DFT results

When Sr4Ca2SnGeTe8 (C2/m) is calculated with vdW-DF (remark: doubtful: it includes the strain energy of another functional's geometry), the energy of mixing from Sr2CaSnTe4 and Sr2CaGeTe4 in the P2/m structure is 1.687 meV/atom.